DFT results

Sr2TiMnO6 (Fm-3m)
functional: r2SCAN meta-GGA
remark: not the ground state
maximum atom-resolved spin moment: 2.713 μB

Mn2Bi3O7 (Cmc21)
functional: PBE+U
maximum atom-resolved spin moment: 4.340 μB